When UNi$_2$P$_2$ (I4/mmm) (+1.5% [110] uniaxial strain) is calculated with DFT-PBEsol (remark: doubtful: the average over energy may be far from the value at the Fermi level itself, and can even change the other way), the N(E) within ~0.2 eV of E$_F$ is 1.320 states/eV per atom.

We ran DFT (LDA) on ZrW$_2$HfC$_4$ (C2/m) and found that its N(E) within ~0.2 eV of E$_F$ is 0.295 states/eV per atom.

We ran WC on CoRuCuAl2 (P4mm) and found that its N(E) within ~0.2 eV of E$_F$ is 0.714 states/eV per atom.

We ran DFT (LDA) on Sc$_4$AsS$_4$ (I4/m) and found that its N(E) within ~0.2 eV of E$_F$ is 0.296 states/eV per atom.